Computed values

HSE06 hybrid DFT predicts that Cs3MnCl5 (I4/mcm) has an E<sub>f</sub> of -1.99 eV atom⁻¹.

DFT (PBEsol) predicts that LuSe2 (Pmmn) (+3% uniaxial strain along [100], other dimensions held) (remark: doubtful: the k-mesh, or the interpolation on it, may be too coarse) has a strain energy of 3.269 meV per atom.

r2SCAN+D3(BJ) predicts that C<sub>4</sub>H<sub>12</sub>F<sub>4</sub>O<sub>2</sub>Se<sub>2</sub>Sn<sub>2</sub> (P-1, No. 2) (under 4 GPa) has a softest optical mode frequency at q = 0 (negative if unstable) of 64.34 1/cm.

HSE06 hybrid DFT gives RuRhNiIr (Cmm2) a cell volume per atom of 13.3 Å3/atom.

r2SCAN meta-GGA gives MoP (P6<sub>3</sub>/mmc, No. 194) an E<sub>f</sub> of -0.65 eV atom⁻¹.

HSE06 hybrid DFT predicts that V2SSe3 (Pmn21) (+3% biaxial strain in the (001) plane) has a maximum local spin moment of 1.590 μ_B.

r2SCAN+D3(BJ) predicts that Pt<sub>2</sub>SnS<sub>3</sub>Se<sub>3</sub> (P3m1, No. 156) has an E<sub>f</sub> of -0.46 eV atom⁻¹.

PBEsol+D3(BJ) gives Hg<sub>2</sub>MgS<sub>3</sub> (Cc, No. 9) (uniaxial [010] strain of -1.2%) a strain energy of 0.333 meV per atom and a uniaxial tensile stress (negative in compression) of -0.463 GPa.

EAM (force field) predicts that AlCu<sub>2</sub>Pt<sub>3</sub> (Cmmm, No. 65) (remark: doubtful: it relaxed to a cell whose proportions differ from the given one's by over 8%) has a softest optical mode frequency at q = 0 (negative if unstable) of 74.84 1/cm.

optB88-vdW gives SnGe<sub>2</sub>SeTe<sub>2</sub> (Immm, No. 71) (remark: doubtful: the gap is so narrow that the bands may be inverted) a directionally averaged hole effective mass (harmonic mean) of 0.040 m₀.

DFT (PBEsol) predicts that Zr2FeRh (P4/mmm) has an electronic DOS in a window of about ±0.2 eV centered on the Fermi energy of 0.689 states/eV per atom, a mean magnitude of the group velocity on the Fermi surface of 4.017 10⁵ m/s, a spin polarization P close to the Fermi level of 31.80 %, a maximum local spin moment of 1.054 μ_B and an energy relative to the Cmmm phase of -15.43 meV per atom.

rSCAN predicts that Sn<sub>2</sub>CaSe<sub>3</sub> (P-3m1, No. 164) has an electron effective mass of 0.18 m₀.

DFT (PBEsol) predicts that Sc2Se2Te (Immm) has a directionally averaged hole effective mass (harmonic mean) of 0.212 m₀, a shear modulus (VRH average) of 30.00 GPa, a Hill Young's modulus E<sub>H</sub> of 73.73 GPa, a VRH Poisson's ratio of 0.229 and a polycrystalline longitudinal sound velocity of 4.202 km/s.

r2SCAN meta-GGA predicts that NaHSe (P2<sub>1</sub>/m, No. 11) has an E<sub>f</sub> of -0.71 eV atom⁻¹. In the lab, NaHSe (phase not stated) shows a formation enthalpy of -27.8 kcal/mol (298 K).

r2SCAN+D4 gives hcp Ar (P6<sub>3</sub>/mmc, No. 194) (remark: doubtful) a directionally averaged hole effective mass (harmonic mean) of 2.845 m₀.

HSE06 hybrid DFT predicts that GaInCu<sub>2</sub>S<sub>4</sub> (I-42m, No. 121) has a calculated bandgap energy of 1.47 eV.